DFT results

compound  symmetry  method  result
Sc2TbRb3Se6  C2/m, no. 12  r2SCAN+rVV10  mean net atomic charge of Rb from Bader analysis 0.78 e; mean net atomic charge of Tb from Bader analysis 1.89 e; mean net atomic charge of Sc from Bader analysis 1.83 e; mean net atomic charge of Se from Bader analysis -1.32 e
C24H40CoN2Si2  P-1, no. 2  r2SCAN+rVV10  mean net atomic charge of N from Bader analysis -1.19 e; mean net atomic charge of H from Bader analysis 0.03 e; mean net atomic charge of Co from Bader analysis 0.79 e; mean net atomic charge of Si from Bader analysis 2.94 e; mean net atomic charge of C from Bader analysis -0.23 e
AlZr2ScN  P4/mmm, no. 123  r2SCAN meta-GGA  mean net atomic charge of Sc from Bader analysis 1.43 e; mean net atomic charge of Zr from Bader analysis 1.14 e; mean net atomic charge of Al from Bader analysis -1.63 e; mean net atomic charge of N from Bader analysis -2.08 e
NaBaBO3  C2/m  r2SCAN meta-GGA  mean net atomic charge of Na from Bader analysis 0.88 e; mean net atomic charge of Ba from Bader analysis 1.59 e; mean net atomic charge of B from Bader analysis 2.37 e; mean net atomic charge of O from Bader analysis -1.61 e
Rh2CdS4  Fd-3m, no. 227  r2SCAN meta-GGA  mean net atomic charge of Cd from Bader analysis 0.90 e; mean net atomic charge of Rh from Bader analysis 0.64 e; mean net atomic charge of S from Bader analysis -0.54 e
Ba2ZnOsO6  Fm-3m  r2SCAN meta-GGA  mean net atomic charge of Ba from Bader analysis 1.60 e; mean net atomic charge of Zn from Bader analysis 1.42 e; mean net atomic charge of Os from Bader analysis 2.48 e; mean net atomic charge of O from Bader analysis -1.18 e
barium tellurite (BaTeO3)  P2_1/m, no. 11  r2SCAN meta-GGA  mean net atomic charge of Ba from Bader analysis 1.66 e; mean net atomic charge of Te from Bader analysis 2.21 e; mean net atomic charge of O from Bader analysis -1.29 e
C8H24Cl6N2Re  Fm-3m, no. 225  r2SCAN+rVV10  mean net atomic charge of N from Bader analysis -1.06 e; mean net atomic charge of H from Bader analysis 0.09 e; mean net atomic charge of Re from Bader analysis 1.85 e; mean net atomic charge of C from Bader analysis 0.22 e; mean net atomic charge of Cl from Bader analysis -0.59 e
RhRu3Zr4  Pmmm, no. 47  r2SCAN meta-GGA  mean net atomic charge of Zr from Bader analysis 1.55 e; mean net atomic charge of Ru from Bader analysis -1.55 e; mean net atomic charge of Rh from Bader analysis -1.55 e
Au2PtLa5  Pbam, no. 55  r2SCAN meta-GGA  mean net atomic charge of La from Bader analysis 1.20 e; mean net atomic charge of Pt from Bader analysis -2.16 e; mean net atomic charge of Au from Bader analysis -1.91 e
La6MgAg  I4/mmm  r2SCAN meta-GGA  mean net atomic charge of La from Bader analysis 0.33 e; mean net atomic charge of Mg from Bader analysis -0.48 e; mean net atomic charge of Ag from Bader analysis -1.52 e
CdCuSm  P-62m, no. 189  r2SCAN meta-GGA  mean net atomic charge of Sm from Bader analysis 1.42 e; mean net atomic charge of Cu from Bader analysis -0.91 e; mean net atomic charge of Cd from Bader analysis -0.51 e
LaScSe2  R-3m  r2SCAN meta-GGA  mean net atomic charge of La from Bader analysis 1.42 e; mean net atomic charge of Sc from Bader analysis 1.63 e; mean net atomic charge of Se from Bader analysis -1.53 e
InPd4Ca2Si3  P-4m2, no. 115  r2SCAN meta-GGA  mean net atomic charge of Ca from Bader analysis 1.44 e; mean net atomic charge of Pd from Bader analysis -0.97 e; mean net atomic charge of In from Bader analysis 0.41 e; mean net atomic charge of Si from Bader analysis 0.20 e
TlNaTeBr6  P-31c, no. 163  r2SCAN+rVV10  mean net atomic charge of Na from Bader analysis 0.87 e; mean net atomic charge of Tl from Bader analysis 0.72 e; mean net atomic charge of Te from Bader analysis 1.44 e; mean net atomic charge of Br from Bader analysis -0.51 e
Zn3Pd2Ca2  C2/m, no. 12  r2SCAN meta-GGA  mean net atomic charge of Ca from Bader analysis 1.36 e; mean net atomic charge of Pd from Bader analysis -1.14 e; mean net atomic charge of Zn from Bader analysis -0.15 e